{"compound": "CuGaSSe", "space_group": "Cc", "method": "PET-OMAD-S (machine-learned potential)", "bulk modulus B0 [GPa]": 74}
{"compound": "monoclinic In₄AsSb₂P", "space_group": "Pm, No. 6", "method": "PET-OMat-S+D3(BJ) (machine-learned potential)", "bulk modulus B0 [GPa]": 49}
{"compound": "MgCdZn2S4", "space_group": "P3m1", "method": "GGA-PBE", "bulk modulus B0 [GPa]": 61}
{"compound": "Y2AgAuTi4O12", "space_group": "Pm", "method": "GGA-PBEsol", "bulk modulus B0 [GPa]": 79}
{"compound": "rhombohedral Hf₃Ti₂CN₄", "space_group": "R3m, No. 160", "method": "MACE-MPA-0 (machine-learned potential)", "bulk modulus B0 [GPa]": 269}
{"compound": "cubic ordered Al₀.₇₅Ga₀.₂₅As", "space_group": "Pm-3m, No. 221", "method": "GFN1-xTB (tight binding)", "bulk modulus B0 [GPa]": 85}
{"compound": "rhombohedral MgZnSn₂O₆", "space_group": "R3, No. 146", "method": "rigid-ion Morse (force field)", "bulk modulus B0 [GPa]": 158}
{"compound": "KNaTaNbO6", "space_group": "Pmmm", "method": "GGA-PBEsol", "bulk modulus B0 [GPa]": 199}
{"compound": "triclinic SnSiGe₂O₈", "space_group": "P-1, No. 2", "method": "rigid-ion Morse (force field)", "bulk modulus B0 [GPa]": 270}
{"compound": "Ti2AgCu", "space_group": "P4mm", "method": "GGA-PBEsol", "bulk modulus B0 [GPa]": 139}
{"compound": "rhombohedral Mg₂Cd₂HgTe₅", "space_group": "R3m, No. 160", "method": "GGA-PBEsol", "bulk modulus B0 [GPa]": 39}
{"compound": "matteuccite (NaH₃SO₅)", "method": "r²SCAN", "bulk modulus B0 [GPa]": 28}
{"compound": "orthorhombic InGaAl₂P₃As", "space_group": "Pmm2, No. 25", "method": "GGA-PBE", "bulk modulus B0 [GPa]": 71}
{"compound": "monoclinic ordered Hf₀.₅Zr₀.₅N", "space_group": "C2/m, No. 12", "method": "PET-OMAD-S (machine-learned potential)", "bulk modulus B0 [GPa]": 253}
{"compound": "monoclinic Al₂In₂BP₅", "space_group": "Cm, No. 8", "method": "SevenNet-0 (machine-learned potential)", "bulk modulus B0 [GPa]": 82}
{"compound": "tetragonal ordered Ta₀.₅Nb₀.₅C", "space_group": "P4/mmm, No. 123", "method": "MACE-MPA-0 (machine-learned potential)", "bulk modulus B0 [GPa]": 362}
{"compound": "β-HgS", "space_group": "F-43m", "method": "r²SCAN", "bulk modulus B0 [GPa]": 58, "experiment": "HgS (phase not stated): bulk modulus 68.6 GPa"}
{"compound": "rhombohedral CuBiO₃", "space_group": "R-3c, No. 167", "method": "MACE-MPA-0 (machine-learned potential)", "bulk modulus B0 [GPa]": 78}
{"compound": "K2TlBi3S6", "space_group": "C2/m", "method": "MACE-MPA-0 (machine-learned potential)", "bulk modulus B0 [GPa]": 37}
{"compound": "rhombohedral BaSrNF", "space_group": "R3m, No. 160", "method": "GGA-PBE", "bulk modulus B0 [GPa]": 47}
{"compound": "monoclinic Hf₃Zr₂TiN₆", "space_group": "P2/m, No. 10", "method": "PET-OMat-S (machine-learned potential)", "bulk modulus B0 [GPa]": 243}
{"compound": "In3Ga3Se4Te2", "space_group": "Cm", "method": "PET-OMat-S+D3(BJ) (machine-learned potential)", "bulk modulus B0 [GPa]": 27}
{"compound": "trigonal YSc₂N₃", "space_group": "P-3m1, No. 164", "method": "PET-OMat-S (machine-learned potential)", "bulk modulus B0 [GPa]": 177}
{"compound": "orthorhombic BeCdO₂", "space_group": "Pmn2₁, No. 31", "method": "MACE-MPA-0 (machine-learned potential)", "bulk modulus B0 [GPa]": 134}